DFT results

formula & symmetry & case & functional & remark & surface energy σ [J/m²] & measured \\
\hline
La2CuAlO6 & P21/c & (102) surface & r²SCAN+U & - & 1.2 & - \\
BiVTcO$_{6}$(01-1) surface & P1 & - & r2SCAN meta-GGA & may be polar & 0.8 & - \\
Cu$_{8}$O$_{11}$(100) surface & Fdd2 & - & r2SCAN meta-GGA & - & 1.4 & - \\
Mn$_{3}$NiSi(211) surface & P2$_{1}$3 & - & r2SCAN meta-GGA & - & 1.9 & - \\
Zr2O2Te & I4/mmm & (103) surface & r2SCAN meta-GGA & - & 1.0 & - \\
Mn$_{3}$Pd(0001) surface & P6$_{3}$/mmc & - & r2SCAN meta-GGA & - & 1.5 & - \\
Ni3CoO4 & I4/mmm & (001) surface & r2SCAN meta-GGA & - & 1.1 & - \\
Be4Ga2Ge3SiN10 & C2 & (11-1) surface & r2SCAN meta-GGA & may be polar & 2.5 & - \\
manganese ferrite (MnFe$_{2}$O$_{4}$) & Cmcm & (001) surface & r²SCAN+U & may be polar & 1.1 & - \\
Ag2 C1 F5 Mn1 O2 (001) & P$\bar{1}$ & - & r2SCAN meta-GGA & - & 0.1 & - \\
MnAl$_{2}$(100) surface & C2/c & - & r2SCAN meta-GGA & - & 1.3 & - \\
TlInO$_{2}$(OH)$_{2}$(001) surface & Pm & - & r²SCAN+rVV10 & - & 0.9 & - \\
LiBi2OsO6 & R3 & (10-11) surface & r2SCAN meta-GGA & may be polar & 0.7 & - \\
Tc2MnB & Cmcm & (041) surface & r2SCAN meta-GGA & - & 2.6 & - \\
SC16 gallium arsenide(111) surface & - & - & r2SCAN meta-GGA & - & 0.7 & GaAs (F-43m): surface energy = 0.76 J/m² ((110) face, fracture surface energy) \\
CoPd$_{5}$Si$_{3}$(102) surface & Amm2 & - & r2SCAN meta-GGA & - & 1.5 & - \\
Mn$_{3}$RuIr$_{2}$Si$_{3}$(102) surface & Amm2 & - & r2SCAN meta-GGA & - & 1.8 & - \\
ordered Cs$_{0.75}$Li$_{0.25}$Ge(001) surface & Pnma & - & r2SCAN meta-GGA & - & 0.2 & - \\
CuCdNb4Br4F24 & P-1 & (010) surface & r²SCAN+rVV10 & - & 0.1 & - \\
Lu$_{2}$Ta$_{3}$ReRu$_{8}$OsSn$_{5}$(100) surface & Pmm2 & - & r2SCAN meta-GGA & - & 1.8 & - \\
HgSb$_{2}$S(0001) surface & R3m & - & r²SCAN+rVV10 & may be polar & 0.2 & - \\
Mn$_{5}$CoGe$_{2}$(100) surface & Amm2 & - & r2SCAN meta-GGA & - & 1.4 & - \\
CuMnVO$_{4}$(101) surface & Pnma & - & r²SCAN+U+rVV10 & perhaps lowered by a distortion & 0.8 & - \\
Mn$_{3}$Ir$_{4}$Ge(11-20) surface & P-6m2 & - & r2SCAN meta-GGA & - & 2.1 & - \\
Zr$_{7}$Mn$_{2}$Ru$_{2}$AlO$_{2}$(101) surface & Imm2 & - & r2SCAN meta-GGA & - & 1.9 & - \\
HgZn4Se5 & I-4 & (120) surface & r²SCAN+rVV10 & - & 0.5 & - \\
Ti$_{2}$NbV(102) surface & Imm2 & - & r2SCAN meta-GGA & - & 2.0 & - \\
hexagonal Cr$_{5}$Si$_{3}$(10-11) surface & P6$_{3}$/mcm & - & r2SCAN meta-GGA & - & 2.2 & - \\
NaTlBr4 & P212121 & (110) surface & r²SCAN+rVV10 & - & 0.2 & - \\
Fe3Pt4 & R3 & (3-1-21) surface & r2SCAN meta-GGA & - & 1.8 & - \\
orthorhombic antiperovskite Ba$_{3}$SiO(100) surface & - & - & r²SCAN+rVV10 & - & 0.6 & - \\
MnRhBi$_{3}$(010) surface & Cmmm & - & r²SCAN+rVV10 & - & 0.3 & - \\